Computed values

When BiCdO₃ (R3, no. 146) is calculated with Boltzmann equation in r2SCAN, the share of the lattice thermal conductivity that is tunnelling between modes at 300 K by the Boltzmann equation in r2SCAN is 13.90 %, the ratio of the best direction's lattice thermal conductivity to the worst's at 300 K by the Boltzmann equation in r2SCAN is 1.36, the lattice thermal conductivity in its worst direction at 300 K by the Boltzmann equation in r2SCAN is 2.27 W/(m K), the mean width of the phonons, as a share of their frequency, at 300 K by the Boltzmann equation in r2SCAN is 4.76 % and the mean lattice thermal conductivity at 300 K by the Boltzmann equation in r2SCAN is 2.82 W/(m K). When Sb8Te9 (R-3m) is calculated with Boltzmann equation in r2SCAN+D4, the share of the lattice thermal conductivity that is tunnelling between modes at 300 K by the Boltzmann equation in r2SCAN is 19.50 % and the mean width of the phonons, as a share of their frequency, in r2SCAN with dispersion forces at 300 K is 3.5 %. We ran Boltzmann equation in r2SCAN on MgCd3Se4 (P-43m) and found that its share of the lattice thermal conductivity that is tunnelling between modes at 300 K by the Boltzmann equation in r2SCAN is 2.00 %, its ratio of the best direction's lattice thermal conductivity to the worst's at 300 K by the Boltzmann equation in r2SCAN is 1.00, its lattice thermal conductivity in its worst direction at 300 K by the Boltzmann equation in r2SCAN is 5.31 W/(m K), its mean width of the phonons, as a share of their frequency, at 300 K by the Boltzmann equation in r2SCAN is 1.70 % and its mean lattice thermal conductivity in r2SCAN at 300 K is 5.3 W/(m K). When monoclinic wolframite scandium niobate is calculated with Boltzmann equation in r2SCAN, the share of the lattice thermal conductivity that is tunnelling between modes at 300 K by the Boltzmann equation in r2SCAN is 6.05 %, the ratio of the best direction's lattice thermal conductivity to the worst's at 300 K by the Boltzmann equation in r2SCAN is 1.83, the lattice thermal conductivity in its worst direction at 300 K by the Boltzmann equation in r2SCAN is 5.70 W/(m K), the mean width of the phonons, as a share of their frequency, at 300 K by the Boltzmann equation in r2SCAN is 1.86 % and the mean lattice thermal conductivity in r2SCAN at 300 K is 8.32 W/(m K).